Computed values

Formula & Symmetry & Case & Theory & Remark & Result \\
\hline
AgPt$_8$ (0001) surface & P$\bar{3}$1m, No. 162 & thickness t = 6.8 Å & r²SCAN & - & density of states within about 0.2 eV of the Fermi level 2.042 states/eV per atom \\
GdO$_4$Sr$_2$ (010) surface & Pbam, No. 55 & thickness t = 10.0 Å & GGA-PBEsol & - & work function 4.25 eV \\
NiRh$_3$ (110) surface & Pmmm, No. 47 & thickness t = 10.8 Å & HSEsol & - & work function 5.16 eV \\
C$_3$Hf$_4$MoN$_2$ & R$\bar{3}$m, No. 166 & - & r²SCAN & - & lattice constant a 3.219 Å; lattice constant c 39.10 Å \\
Br$_6$CdMn$_2$ & - & 2D form & r²SCAN & - & lattice constant a 6.785 Å; height between the outermost atoms 3.052 Å \\
HfTi3Cu2 & P4mm & neutral Hf-on-Cu antisite (13-fold site), 24-atom cell & OFR2 & - & density of states within about 0.4 eV of the Fermi level 0.914 states/eV per atom \\
HgZn5Te6 & R3 & neutral Zn-on-Te antisite (site 2 of 4), 24-atom cell & GGA-PBEsol & doubtful: the moment doesn't fit the electron count, so bands are partly filled on this k-mesh & net spin moment of the cell 0.518 μB; largest spin moment on one atom 0.077 μB \\
Ga$_6$HfSc & P4/mmm, No. 123 & neutral Hf$_{\mathrm{Sc}}$, 32-atom supercell, referenced to the pure elements & r²SCAN & - & formation energy 0.62 eV \\